First-principles data

compound	space group	case	theory	result
In₄Al₃As₂Bi₅	R3m, no. 160	-	r²SCAN	lowest zone-center optical phonon frequency (negative if imaginary) 18.07 cm⁻¹
Zr₃FeO	Pm3̄m, no. 221	keeping the Zr₃TiO lattice	PET-OMat-S (machine-learned potential)	lowest zone-center optical phonon frequency (negative if imaginary) 128.9 cm⁻¹
TiNi₄Ga	Cmmm, no. 65	-	SevenNet-0 (machine-learned potential)	lowest zone-center optical phonon frequency (negative if imaginary) -101.2 cm⁻¹
Sr2ZrAlO6	Fm-3m	-	PET-OMAD-S (machine-learned potential)	lowest zone-center optical phonon frequency (negative if imaginary) -67.32 cm⁻¹
NbNiAg	P6₃/mmc, no. 194	-	GGA-PBEsol	lowest zone-center optical phonon frequency (negative if imaginary) 49.77 cm⁻¹
Ba₂HfTiRh₂As₄	C222, no. 21	-	r²SCAN	lowest zone-center optical phonon frequency (negative if imaginary) 67.25 cm⁻¹
K₂TiRuO₆	Amm2, no. 38	-	MACE-MPA-0 (machine-learned potential)	lowest zone-center optical phonon frequency (negative if imaginary) 73.88 cm⁻¹
Mg2CdHg2Te5	R3m	-	GGA-PBEsol	lowest zone-center optical phonon frequency (negative if imaginary) 17.37 cm⁻¹
RbBa2TaO5	Immm	-	r²SCAN	lowest zone-center optical phonon frequency (negative if imaginary) 57.12 cm⁻¹; ε_∞ (isotropic average) 3.858; direction-averaged n(0) 1.964
Hf2GaO	R3m	on the lattice of Ti2GaO	GGA-PBEsol	lowest zone-center optical phonon frequency (negative if imaginary) 95.01 cm⁻¹
SrMn₂Sb₂	I4/mmm, no. 139	at 0.5 GPa	r²SCAN	lowest zone-center optical phonon frequency (negative if imaginary) 72.74 cm⁻¹
V₂Au	C2/m, no. 12	uniaxial [001] strain of -2.4%, laterally clamped	GGA-PBEsol	lowest zone-center optical phonon frequency (negative if imaginary) 104.7 cm⁻¹